First-principles data

r2SCAN+rVV10 predicts that the (001) surface of Ag2In2Te3S [#5] (outermost layer a half-occupied layer of Te, subsurface Ag, from the bulk band edges) has an electron affinity (EA) of 4.89 eV.